Simulation summary

GGA-PBEsol predicts that LaNiGa [P63/mmc] has an E_f of -0.51 eV/atom. HSE gives zinc on the silicon site in U4Re7Si6 [Im-3m] (substitution level 1/12) a density of states within about 0.4 eV of the Fermi energy of 0.491 states/eV per atom. MACE-MPA-0 (machine-learned potential) predicts that tantalum on the hafnium site in HfZr3Bi4 [Pmmn] (substitution level 1/4) has a substitutional energy of 1.07 eV. r²SCAN gives the (100) surface of Pd7In [I4/mmm] (5.9 Å film) a γ_surf of 1.64 J m-2. GGA-PBEsol gives La3Rh4Ga2 [C2/m] a density of states within about 0.4 eV of the Fermi energy of 0.617 states/eV per atom. r²SCAN gives neutral nickel on the manganese site in MnFePd3Ni3 [P4mm] (calculated in a cell of 32 atoms) an average nearest-neighbor outward relaxation at the defect site of -0.023 angstrom and a displacement d_max of the most displaced host atom of 0.034 angstrom. HSE gives Y4ZnAl3 (1 1 0) [P4/mmm] (5.0 Å slab) (remark: doubtful: it includes the strain energy of another functional's geometry) a γ_surf of 1.12 J m-2. HISS gives Y3Zn [P4/mmm] a density of states within about 0.4 eV of the Fermi energy of 0.902 states/eV per atom. r²SCAN predicts that La4AsPSe2 [C2] has a ρ of 5.934 g/cc, a mean distance to the closest neighbouring atom of 3.015 angstrom, a length of lattice vector a of 8.662 angstrom, a lattice parameter b of 17.29 angstrom, a length of lattice vector c of 7.489 angstrom and a conventional unit cell angle β of 125.1 degrees. GGA-PBEsol gives a neutral tin vacancy (site 2 of 2) in HfSn3O8 [Immm] (calculated in a cell of 24 atoms) a theoretical largest E_g near the Fermi energy of 1.068 eV and a theoretical ε(lowest unoccupied) − ε(highest occupied) of 0.037 eV. LDA gives a 2D sheet of InTe [R-3m] (layer count 2) an electron affinity (EA) of 4.24 eV. M05 predicts that a neutral magnesium vacancy in MgIn2Se4 [P-42m] (calculated in a cell of 28 atoms) has a theoretical largest E_g near the Fermi energy of 2.680 eV, a theoretical ε(lowest unoccupied) − ε(highest occupied) of 2.680 eV, a net spin magnetic moment per cell of 2 Bohr magnetons and a maximum site-projected spin moment of 0.330 Bohr magnetons.